DFT results

formula & space group & case & method & remark & result \\
\hline
tetragonal Sc$_{2}$AsN & P4/mmm & - & PET-OMAD-S (machine-learned potential) & - & volume 15.8 Å³ per atom \\
Cs2MgSiS4 & I-42m & - & PBEsol & - & heat of formation -1.17 eV/atom \\
monoclinic KLaTi$_{2}$O$_{6}$ & C2/m & - & HSE06+BSE & doubtful & lowest direct exciton binding energy 1.255 eV; E$_{X}$ (lowest bright state) 3.913 eV; index of refraction at 589 nm (excitons included) 1.980 \\
triclinic Ag$_{4}$TeS$_{7}$ & P1 & +3.6% biaxial strain in the (001) plane, other dimensions held & DD-RSH-CAM & - & calculated band gap 2.88 eV \\